When randomly placed Al atoms on Mo sites in Mo3Al [Pm-3n] (3.1 per 100 lattice sites, or 4% of the Mo sites) is calculated with PBEsol, the shortest distance from Al to the nearest Al is 2.51 Å, the shortest distance from Al to the nearest Mo is 2.47 Å and the shortest distance from Mo to the nearest Mo is 2.34 Å. When anti-site disordering in NiAl [Pm-3m, cubic] (long-range atomic order 0.00, ordered limit 1, random limit 0) is calculated with PBEsol (remark: the lattice partly rebuilt itself on relaxing; a cell changed shape, which a film might not allow), the shortest distance from Al to the nearest Al is 2.43 Å, the shortest distance from Al to the nearest Ni is 2.25 Å and the shortest distance from Ni to the nearest Ni is 2.30 Å. When anti-site disordering in IrAl [Pm-3m, cubic] (long-range atomic order 0.91, ordered limit 1, random limit 0) is calculated with PBEsol (remark: a cell changed shape, which a film might not allow), the shortest distance from Al to the nearest Al is 2.49 Å, the shortest distance from Al to the nearest Ir is 2.33 Å and the shortest distance from Ir to the nearest Ir is 2.60 Å.